DFT results

| crystal | system | functional | remark | bonded Cl–Hf distance [angstrom] | Cl–Si(surf) bond length [angstrom] | height above the topmost non-hydrogen atom of the adsorbate-free surface [angstrom] |
|---|---|---|---|---|---|---|
| (100)-oriented Si₀.₅Ge₀.₅ with a bare surface (tilted dimers, p(2×2) superstructure) | Cl atom (bonded to Hf, and to Si of the surface; one of 2 alike) of intact adsorbed HfCl4, at a coverage of 0.82/nm² | r2SCAN+rVV10 | one random arrangement of the alloy | 2.53 | 2.31 | 1.4 |